Calculated properties

KBa4Nb3S12 (P-1) | r2SCAN | net magnetic moment μ 0.00 Bohr magnetons per atom
Li2CrO3 (C2/m, monoclinic) | HSE06 | net magnetic moment μ 0.00 Bohr magnetons per atom